SiO2 (amorphous, ordinary density, from bond switching), one Ne atom, diffusion bottleneck of a single cell, in an Si7O7 ring, centered 2.41 Å from the closest atom of the guest-free glass, closest contact d(Ne–O) = 2.49 Å
functional: r²SCAN on r²SCAN+rVV10 geometries
remark: the same calculation in r2SCAN+rVV10 missed its lab check on average over such films; the glass is a bond-switching model
permeation barrier (highest point on the lowest-barrier path through the glass, relative to the free gas): 0.20 eV
migration energy Em (deepest site to the peak of the lowest-barrier path across the glass): 0.28 eV

a-InGaZnO4 obtained at a quenching rate of 3 K ps⁻¹, O atom (bonded to 1 In and 2 Ga; 2.08 Å from the defect) at interstitial H (charge -1; as a hydroxyl; nearest metals Ga at 2.4 Å, In at 2.7 Å, Ga at 2.7 Å, In at 2.9 Å and Ga at 3.2 Å)
functional: DFT (r2SCAN)
remark: not checked against measurements; a learned potential made the glass; it may ionize in a larger cell; metals trap two of the electrons, and in HSE06 such forms are almost never as stable as charge +1; without the cell's charged background, about 0.2 eV higher per unit of positive charge; with the core hole its sign may differ
initial-state oxygen 1s core-electron binding energy minus its mean value in the film without defects: 0.48 eV
O 1s binding energy shift in the initial-state approximation, relative to the same atom without the defect: 0.03 eV